According to r2SCAN, the Cu_Ni substitution at the CSL Σ5 (310)[001] symmetric tilt boundary in CaF2-structured NiSi2 (replacing the least crowded nickel atom, one solute atom for every 0.92 nm²) (remark: not checked against measurements) has a segregation energy relative to a substitutional site in bulk NiSi2 (negative = favorable segregation) of -0.79 eV.